Bi2B8O15 (P-1), holes
functional: r²SCAN+SOC
Seebeck coefficient at 600 K (doping 1e+18 per cm³): 625 μV/K
Seebeck coefficient at 600 K (doping 1e+19 per cm³): 427 μV/K
Seebeck coefficient at 600 K (doping 1e+20 per cm³): 231 μV/K
Seebeck coefficient at 600 K (doping 1e+21 per cm³): 76 μV/K

silver zinc indium selenide AgZnInSe₃ (Cm)
functional: r²SCAN+SOC
remark: The undoped crystal's own electrons and holes change the coefficient by 10 μV/K or more up to 10¹⁹ per cm³ at 600 K and up to 10¹⁹ at 900 K, and the second set's often at heavier doping and lower temperature too. Those values, of which some even have their sign reversed, hang on the gap, and on giving electrons and holes the same relaxation time. r2SCAN usually makes a gap too narrow. HSE06 gives these bands a gap of 0.93 eV
undoped carriers of each sign (300 K): 2.9e+15 per cm³
undoped carriers of each sign (600 K): 3.9e+17 per cm³
undoped carriers of each sign (900 K): 2.6e+18 per cm³

AgAlSiS4 (I-4), at 600 K
functional: r²SCAN
frequency below which heat is carried in 100 nm grains (50%): 41 cm-1
frequency below which heat is carried in 100 nm grains (90%): 240 cm-1

strontium calcium fluoride Sr₃CaF₈ (I4/mmm), conduction-band electrons
functional: r²SCAN+SOC
Seebeck coefficient at 300 K (doping 1e+18 per cm³): -416 μV/K
Seebeck coefficient at 300 K (doping 1e+19 per cm³): -224 μV/K
Seebeck coefficient at 300 K (doping 1e+20 per cm³): -74 μV/K

MnTi(PO₄)₂ (P2₁/m), temp. 300 K
functional: r²SCAN+U
lattice thermal conductivity (a): 6.0 W/(m K)
lattice thermal conductivity (b): 5.5 W/(m K)
lattice thermal conductivity (c): 5.3 W/(m K)

rhodium phosphate (Imma), conduction-band electrons
functional: r²SCAN+SOC
highest power factor over relaxation time (300 K): 27 ×10¹⁰ W/(m K² s)
highest power factor over relaxation time (600 K): 37 ×10¹⁰ W/(m K² s)
highest power factor over relaxation time (900 K): 38 ×10¹⁰ W/(m K² s)

D023 hafnium trialuminide
functional: r²SCAN
resistivity rise at 300 K: 0.39 % per K
resistivity at 77 K: 1.2 μΩ cm
resistivity of 8nm wire along best of three axes at 300 K: 26 μΩ cm
current weighted mean free path at 300 K: 17 nm
Drude lifetime at 300 K: 20 fs
electronic thermal conductivity by Wiedemann Franz at 300 K: 66 W/(m K)

magnesium beryllium selenide MgBeSe₂ (Cm)
functional: r²SCAN
remark: without LO-TO splitting
highest zone-center phonon frequency: 501 cm-1

tantalum pentoxide (Pmma)
functional: r²SCAN
nearest neighbours (Ta–O): 1.92 Å

barium strontium oxide Ba₅SrO₆ (C2/m)
functional: r²SCAN
band gap's slope at 300 K (by thermal expansion): 0.11 meV/K
band gap's zero point shift (by thermal expansion): 16 meV
band gap's shift at 300 K (by thermal expansion): 39 meV

cubic silicon diphosphide
functional: r²SCAN+SOC
remark: The undoped crystal's own electrons and holes change the coefficient by 10 μV/K or more up to 10²¹ per cm³ at 300 K, up to 10²¹ at 600 K and up to 10²¹ at 900 K, and the second set's often at heavier doping and lower temperature too. Those values hang on the overlap, and on giving electrons and holes the same relaxation time. r2SCAN can close a real gap. HSE06 gives these bands no gap
undoped Seebeck coefficient with scattering by density of states (300 K): 4 μV/K
undoped Seebeck coefficient with scattering by density of states (600 K): -5 μV/K
undoped Seebeck coefficient with scattering by density of states (900 K): -19 μV/K

zinc beryllium telluride ZnBeTe₂ (Pmn2₁), hole carriers
functional: HSE06+SOC
Seebeck coefficient at 300 K (doping 1e+18 per cm³): 400 μV/K
Seebeck coefficient at 300 K (doping 1e+19 per cm³): 221 μV/K
Seebeck coefficient at 300 K (doping 1e+20 per cm³): 95 μV/K
Seebeck coefficient at 300 K (doping 1e+21 per cm³): 25 μV/K

barium strontium fluoride Ba₂SrF₆ (Immm)
functional: r²SCAN
remark: without LO-TO splitting
highest zone-center phonon frequency: 316 cm-1

barium strontium gallium arsenide Ba₂SrGa₂As₄ (C2/m)
functional: r²SCAN+SOC
remark: The undoped crystal's own electrons and holes change the coefficient by 10 μV/K or more up to 10¹⁹ per cm³ at 300 K, up to 10²⁰ at 600 K and up to 10²⁰ at 900 K, and the second set's often at heavier doping and lower temperature too. Those values, of which some even have their sign reversed, hang on the gap, and on giving electrons and holes the same relaxation time. r2SCAN usually makes a gap too narrow. HSE06 gives these bands a gap of 0.44 eV
undoped conductivity over relaxation time (300 K): 0.12 ×10¹⁸ per Ω m s
undoped conductivity over relaxation time (600 K): 1.7 ×10¹⁸ per Ω m s
undoped conductivity over relaxation time (900 K): 5.0 ×10¹⁸ per Ω m s

lithium arsenide (P6₃/mmc), conduction-band electrons
functional: HSE06+SOC
Seebeck coefficient at 900 K (doping 1e+18 per cm³): -536 μV/K
Seebeck coefficient at 900 K (doping 1e+19 per cm³): -342 μV/K
Seebeck coefficient at 900 K (doping 1e+20 per cm³): -159 μV/K

gallium antimonate (P2₁/c)
functional: r²SCAN
rms displacement at 298 K (O, a): 0.070 Å
rms displacement at 298 K (O, b): 0.074 Å
rms displacement at 298 K (O, c): 0.071 Å

BaSi2B2O8 (Pnma)
functional: r²SCAN
isochoric specific heat at 298 K: 0.544 J/(g K)

BaPd(IO3)4 (P1)
functional: r²SCAN
highest polar longitudinal frequency: 816 cm-1

cerium oxychloride (P4/nmm)
functional: r²SCAN+U
mean phonon frequency (Ce): 135 cm-1
mean phonon frequency (O): 379 cm-1
mean phonon frequency (Cl): 156 cm-1

Pr3Ni4Ge4 (Immm)
functional: r²SCAN
highest phonon energy: 33 meV

silver magnesium manganese oxide Ag₂MgMnO₄ (P2/m), temp. 300 K
functional: r²SCAN+U
lattice thermal conductivity within one 100 nm grain (a): 12 W/(m K)
lattice thermal conductivity within one 100 nm grain (b): 21 W/(m K)
lattice thermal conductivity within one 100 nm grain (c): 13 W/(m K)

thallium cadmium chloride (Pnma)
functional: r²SCAN and r²SCAN+rVV10
highest polar longitudinal frequency: 244 cm-1

potassium platinum sulfide K₂PtS₂ (Immm)
functional: r²SCAN
formation energy: -1.12 eV/atom

Cu2ZrTeSe2 (C2/m), holes
functional: r²SCAN+SOC
remark: The undoped crystal's own electrons and holes change the coefficient by 10 μV/K or more up to 10¹⁸ per cm³ at 300 K, up to 10¹⁹ at 600 K and up to 10²⁰ at 900 K, and the second set's often at heavier doping and lower temperature too. Those values hang on the gap, and on giving electrons and holes the same relaxation time. r2SCAN usually makes a gap too narrow. HSE06 gives these bands a gap of 0.57 eV
Seebeck coefficient at 900 K (doping 1e+18 per cm³): 83 μV/K
Seebeck coefficient at 900 K (doping 1e+19 per cm³): 113 μV/K
Seebeck coefficient at 900 K (doping 1e+20 per cm³): 138 μV/K
Seebeck coefficient at 900 K (doping 1e+21 per cm³): 54 μV/K